DFT results

BaGa4Se7 (Pc) | vdW-DF3-opt2 | E_form: -0.86 eV per atom